Formula; Symmetry; Method; Mean atoms-in-molecules (AIM) charge on Sc [e]; Mean atoms-in-molecules (AIM) charge on Mg [e]; Mean atoms-in-molecules (AIM) charge on Rh [e]
Sc4MgRh5; P4/mmm; r2SCAN; 1.57; 1.58; -1.57